Computed values

Q: What does DFT (PBEsol) give for Ge2Ru2Y [I4/mmm] (with the lattice vectors of CaRu2Ge2)?
A: The ρλ figure of merit for c-axis transport is 9.678 10⁻¹⁶ Ω m².

Task: estimate the DFT (r2SCAN) result for Al4Cu [R-3m] (with the lattice vectors of AgAl4).
Answer: ρλ figure of merit for c-axis transport 9.200 10⁻¹⁶ Ω m²

Q: What does DFT (r2SCAN) give for ScRuRh2B [P4/mmm]?
A: The ρλ figure of merit for c-axis transport is 10.23 10⁻¹⁶ Ω m².

Task: estimate the DFT (PBEsol) result for Ba2Li [I4/mcm] (with the lattice vectors of Ba2Zn).
Answer: ρλ figure of merit for c-axis transport 15.51 10⁻¹⁶ Ω m²

Q: What does DFT (r2SCAN) give for SiSrZn [P6_3/mmc]?
A: The ρλ figure of merit for c-axis transport is 175.4 10⁻¹⁶ Ω m².

Q: What does DFT (r2SCAN) give for CaIn2Ni3 [P6/mmm]?
A: The ρλ figure of merit for c-axis transport is 7.730 10⁻¹⁶ Ω m².

Q: What does DFT (r2SCAN) give for Cu2Si [P4/nmm] (with the lattice vectors of Ni2Si)?
A: The ρλ figure of merit for c-axis transport is 10.41 10⁻¹⁶ Ω m².

Q: What does DFT (PBEsol) give for Sc3Pd2Cu [P4/mmm]?
A: The ρλ figure of merit for c-axis transport is 13.32 10⁻¹⁶ Ω m², the Poisson's ratio (Voigt–Reuss–Hill average) is 0.319, the polycrystalline longitudinal sound velocity is 5.174 km/s, the polycrystalline shear wave velocity is 2.668 km/s and the θD from the mean sound velocity is 345.0 K.

Task: estimate the DFT (PBEsol) result for CuNiSn4 [P4/mmm].
Answer: ρλ figure of merit for c-axis transport 10.25 10⁻¹⁶ Ω m²

Q: What does DFT (r2SCAN) give for Pd5Pt [P-6m2] (with the lattice vectors of PtAg5)?
A: The ρλ figure of merit for c-axis transport is 9.220 10⁻¹⁶ Ω m².

Q: What does DFT (r2SCAN) give for Cu4Mo [I4/m] (with the lattice vectors of MoNi4)?
A: The ρλ figure of merit for c-axis transport is 10.15 10⁻¹⁶ Ω m².

Task: estimate the DFT (r2SCAN) result for GeNbPd [P6_3/mmc].
Answer: ρλ figure of merit for c-axis transport 14.56 10⁻¹⁶ Ω m²